Simulation summary

* Fe2RhPt5 (Pbam): DFT (r2SCAN) N_3d(E_F) of Fe in states/(eV·Fe atom) 0.46, N_4d(E_F) of Rh in states/(eV·Rh atom) 0.83, N_5d(E_F) of Pt in states/(eV·Pt atom) 0.54
* Ba3Ag2In3 (C2/m): DFT (r2SCAN) N_5d(E_F) of Ba in states/(eV·Ba atom) 0.58, N_4d(E_F) of Ag in states/(eV·Ag atom) 0.062, N_5s(E_F) of In in states/(eV·In atom) 0.048, N_5p(E_F) of In in states/(eV·In atom) 0.88
* BaTiSe3 (Cmc21): r²SCAN+rVV10 N_5d(E_F) of Ba in states/(eV·Ba atom) 0.007, N_3d(E_F) of Ti in states/(eV·Ti atom) 0.10, N_4p(E_F) of Se in states/(eV·Se atom) 0.051
* La3NiC4 (C2/m): DFT (r2SCAN) N_5d(E_F) of La in states/(eV·La atom) 0.75, N_4f(E_F) of La in states/(eV·La atom) 0.16, N_3d(E_F) of Ni in states/(eV·Ni atom) 0.37, N_2p(E_F) of C in states/(eV·C atom) 0.21
* Sr4SnSbO (Cmcm): r²SCAN+rVV10 N_4d(E_F) of Sr in states/(eV·Sr atom) 0.22, N_5s(E_F) of Sn in states/(eV·Sn atom) 0.014, N_5p(E_F) of Sn in states/(eV·Sn atom) 1.95, N_5s(E_F) of Sb in states/(eV·Sb atom) 0.003, N_5p(E_F) of Sb in states/(eV·Sb atom) 0.32, N_2p(E_F) of O in states/(eV·O atom) 0.026
* Pd7Cu2Au3 (Fmmm): DFT (r2SCAN) N_4d(E_F) of Pd in states/(eV·Pd atom) 0.80, N_3d(E_F) of Cu in states/(eV·Cu atom) 0.14, N_5d(E_F) of Au in states/(eV·Au atom) 0.18
* TiRhIrGa (F-43m): DFT (r2SCAN) N_3d(E_F) of Ti in states/(eV·Ti atom) 0.51, N_4d(E_F) of Rh in states/(eV·Rh atom) 0.55, N_5d(E_F) of Ir in states/(eV·Ir atom) 0.42, N_4s(E_F) of Ga in states/(eV·Ga atom) 0.024, N_4p(E_F) of Ga in states/(eV·Ga atom) 0.17
* SrLa2SnN (P4/mmm): r²SCAN+rVV10 N_4d(E_F) of Sr in states/(eV·Sr atom) 0.30, N_5d(E_F) of La in states/(eV·La atom) 0.76, N_4f(E_F) of La in states/(eV·La atom) 0.079, N_5s(E_F) of Sn in states/(eV·Sn atom) 0.006, N_5p(E_F) of Sn in states/(eV·Sn atom) 0.12, N_2p(E_F) of N in states/(eV·N atom) 0.032
* Zr3Ir2 (P-3m1): DFT (r2SCAN) N_4d(E_F) of Zr in states/(eV·Zr atom) 0.66, N_5d(E_F) of Ir in states/(eV·Ir atom) 0.22
* IrPtZnGa (F-43m): DFT (r2SCAN) N_5d(E_F) of Ir in states/(eV·Ir atom) 0.70, N_5d(E_F) of Pt in states/(eV·Pt atom) 0.48, N_3d(E_F) of Zn in states/(eV·Zn atom) 0.008, N_4s(E_F) of Ga in states/(eV·Ga atom) 0.032, N_4p(E_F) of Ga in states/(eV·Ga atom) 0.29
* V12Sn3Bi (Pmmm): DFT (r2SCAN) N_3d(E_F) of V in states/(eV·V atom) 1.00, N_5s(E_F) of Sn in states/(eV·Sn atom) 0.009, N_5p(E_F) of Sn in states/(eV·Sn atom) 0.097, N_6s(E_F) of Bi in states/(eV·Bi atom) 0.006, N_6p(E_F) of Bi in states/(eV·Bi atom) 0.066
* Sr2MgRh4P3 (P-4m2): DFT (r2SCAN) N_4d(E_F) of Sr in states/(eV·Sr atom) 0.32, N_4d(E_F) of Rh in states/(eV·Rh atom) 0.45, N_3p(E_F) of P in states/(eV·P atom) 0.37
* CaLaPd2Cu2 (P-3m1): DFT (r2SCAN) N_3d(E_F) of Ca in states/(eV·Ca atom) 0.21, N_5d(E_F) of La in states/(eV·La atom) 0.49, N_4f(E_F) of La in states/(eV·La atom) 0.053, N_4d(E_F) of Pd in states/(eV·Pd atom) 0.10, N_3d(E_F) of Cu in states/(eV·Cu atom) 0.083
* ThIr (Cmcm): DFT (r2SCAN) N_6d(E_F) of Th in states/(eV·Th atom) 0.59, N_5f(E_F) of Th in states/(eV·Th atom) 0.16, N_5d(E_F) of Ir in states/(eV·Ir atom) 0.17
* Ti8FeCu3 (P4/mmm): DFT (r2SCAN) N_3d(E_F) of Ti in states/(eV·Ti atom) 0.52, N_3d(E_F) of Fe in states/(eV·Fe atom) 0.44, N_3d(E_F) of Cu in states/(eV·Cu atom) 0.073
* Y2Ni2Au (P4/mbm): DFT (r2SCAN) N_4d(E_F) of Y in states/(eV·Y atom) 0.86, N_3d(E_F) of Ni in states/(eV·Ni atom) 0.47, N_5d(E_F) of Au in states/(eV·Au atom) 0.091